Simulation summary

Formula & Space group & expt. & Functional & Remark & Result \\
\hline
HfZrSn$_{2}$O$_{8}$ & I$\bar{4}$ & - & PBE & - & average electronic part of the relative permittivity 5.188; isotropically averaged refractive index n(λ → ∞) 2.278; optical birefringence (extraordinary minus ordinary) -0.105 \\
Sc$_{2}$InGaO$_{6}$ & R3 & - & r2SCAN & - & average electronic part of the relative permittivity 4.321; isotropically averaged refractive index n(λ → ∞) 2.079; optical birefringence (extraordinary minus ordinary) -0.053 \\
Ga2Al2P3As & Cm & - & r2SCAN & - & average electronic part of the relative permittivity 8.675; isotropically averaged refractive index n(λ → ∞) 2.945 \\
PbZrO$_{3}$ & P4mm & PbZrO3 (Pbam): electronic permittivity 4.8, refractive index 2.18 (at 589 nm, middle principal value) & r2SCAN & - & average electronic part of the relative permittivity 5.552; isotropically averaged refractive index n(λ → ∞) 2.356; optical birefringence (extraordinary minus ordinary) -0.062 \\
Mg$_{3}$Zn$_{2}$CdS$_{3}$Se$_{3}$ & P31m & - & PBEsol & - & average electronic part of the relative permittivity 5.561; isotropically averaged refractive index n(λ → ∞) 2.358 \\
TiSi$_{2}$C$_{3}$ & P6$_{3}$mc & - & PBE & doubtful & average electronic part of the relative permittivity 11.18; isotropically averaged refractive index n(λ → ∞) 3.344 \\
Be$_{2}$BrCl$_{3}$ & Cm & - & PBE+D3(BJ) & - & average electronic part of the relative permittivity 2.752; isotropically averaged refractive index n(λ → ∞) 1.659 \\
Al$_{4}$As$_{3}$Sb & Amm2 & - & PBE+D3(BJ) & doubtful & average electronic part of the relative permittivity 10.51 \\
LaYAl$_{2}$O$_{6}$ & R32 & - & LDA & - & average electronic part of the relative permittivity 4.489; isotropically averaged refractive index n(λ → ∞) 2.119; optical birefringence (extraordinary minus ordinary) -0.035 \\
NaLiC$_{2}$ & Imm2 & - & LDA & - & average electronic part of the relative permittivity 2.853; isotropically averaged refractive index n(λ → ∞) 1.689 \\
In2SeS & Pmn21 & - & PBEsol & doubtful & average electronic part of the relative permittivity 12.36; isotropically averaged refractive index n(λ → ∞) 3.515 \\
CsAgCl$_{2}$ & P4/nmm & - & PBEsol & - & average electronic part of the relative permittivity 3.352; isotropically averaged refractive index n(λ → ∞) 1.831; optical birefringence (extraordinary minus ordinary) -0.050 \\